Calculations on a neutral interstitial Cu atom in CdN2Zr (R-3m) (pure-element reservoirs, 28-atom supercell) with DFT (PBE) (remark: doubtful: it includes the strain energy of another functional's geometry) yield a formation energy of 3.94 eV.